Calculated properties

According to r2SCAN, Ga6 Pd1 Sr1 (P4/mmm) has a principal EFG component V_zz at the Sr site of 2.16 ×10²¹ V/m², a Sr-site field-gradient asymmetry parameter of 0.00, a magnitude of e²qQ/h at the Sr site of 15.9 MHz, a max. NQR freq. (Sr) of 2.65 MHz, a principal EFG component V_zz at the Pd site of 1.51 ×10²¹ V/m² and a Pd-site field-gradient asymmetry parameter of 0.00.
According to r2SCAN, Sr3Au3Al2 (Cmcm) has a principal EFG component V_zz at the Al site of 1.44 ×10²¹ V/m², an Al-site field-gradient asymmetry parameter of 0.05, a magnitude of e²qQ/h at the Al site of 5.11 MHz and a max. NQR freq. (Al) of 1.53 MHz.
According to r2SCAN, LaIr3Ga2 (P6/mmm) has a principal EFG component V_zz at the La site of 6.38 ×10²¹ V/m², a La-site field-gradient asymmetry parameter of 0.00, a magnitude of e²qQ/h at the La site of 31.8 MHz, a max. NQR freq. (La) of 6.81 MHz, a principal EFG component V_zz at the Ga site of -8.24 ×10²¹ V/m² and a Ga-site field-gradient asymmetry parameter of 0.00.
According to r2SCAN, Ac2 C1 Fe2 Si2 (C2/m) has a principal EFG component V_zz at the C site of -2.58 ×10²¹ V/m² and a C-site field-gradient asymmetry parameter of 0.08.
At the r2SCAN level, La2 Rh2 Sb1 (P4/mbm) shows a principal EFG component V_zz at the La site of -8.01 ×10²¹ V/m², a La-site field-gradient asymmetry parameter of 0.74, a magnitude of e²qQ/h at the La site of 39.9 MHz, a max. NQR freq. (La) of 8.05 MHz, a principal EFG component V_zz at the Rh site of 12.6 ×10²¹ V/m² and a Rh-site field-gradient asymmetry parameter of 0.43.
At the r2SCAN level, Ag5VO4F2 (Amm2) shows a principal EFG component V_zz at the V site of 1.82 ×10²¹ V/m², a V-site field-gradient asymmetry parameter of 0.22, a magnitude of e²qQ/h at the V site of 2.29 MHz, a max. NQR freq. (V) of 0.489 MHz, a principal EFG component V_zz at the F site of -3.38 ×10²¹ V/m² and a F-site field-gradient asymmetry parameter of 0.61.
At the r2SCAN level, As1 C2 Hf4 Zn1 (P6̄m2) shows a principal EFG component V_zz at the Zn site of -12.0 ×10²¹ V/m², a Zn-site field-gradient asymmetry parameter of 0.00, a magnitude of e²qQ/h at the Zn site of 35.5 MHz, a max. NQR freq. (Zn) of 10.7 MHz, a principal EFG component V_zz at the C site of 0.12 ×10²¹ V/m² and a C-site field-gradient asymmetry parameter of 0.00.
According to r2SCAN+rVV10, As1 Ba2 Cl1 S3 (Pnma) has a principal EFG component V_zz at the As site of -20.4 ×10²¹ V/m², an As-site field-gradient asymmetry parameter of 0.06, a magnitude of e²qQ/h at the As site of 153 MHz, a max. NQR freq. (As) of 76.6 MHz, a principal EFG component V_zz at the Cl site of -2.19 ×10²¹ V/m² and a Cl-site field-gradient asymmetry parameter of 0.07.
According to r2SCAN, NaAcO2 (I41/amd) has a principal EFG component V_zz at the O site of -3.24 ×10²¹ V/m², an O-site field-gradient asymmetry parameter of 0.78, a magnitude of e²qQ/h at the O site of 2.01 MHz and a max. NQR freq. (O) of 0.550 MHz.
According to r2SCAN, Ba1 F6 Ru1 (P1̄) has a principal EFG component V_zz at the Ba site of 4.90 ×10²¹ V/m², a Ba-site field-gradient asymmetry parameter of 0.72, a magnitude of e²qQ/h at the Ba site of 28.0 MHz, a max. NQR freq. (Ba) of 15.2 MHz, a principal EFG component V_zz at the Ru site of 23.3 ×10²¹ V/m² and a Ru-site field-gradient asymmetry parameter of 0.26.
According to r2SCAN, Ag5 Au2 Cu1 (Pbam) has a principal EFG component V_zz at the Cu site of -1.79 ×10²¹ V/m², a Cu-site field-gradient asymmetry parameter of 0.94, a magnitude of e²qQ/h at the Cu site of 9.50 MHz and a max. NQR freq. (Cu) of 5.41 MHz.
According to r2SCAN, Pt9 V1 Zr2 (P4/mmm) has a principal EFG component V_zz at the Zr site of -0.14 ×10²¹ V/m², a Zr-site field-gradient asymmetry parameter of 0.00, a magnitude of e²qQ/h at the Zr site of 0.611 MHz, a max. NQR freq. (Zr) of 0.183 MHz, a principal EFG component V_zz at the V site of 0.62 ×10²¹ V/m² and a V-site field-gradient asymmetry parameter of 0.00.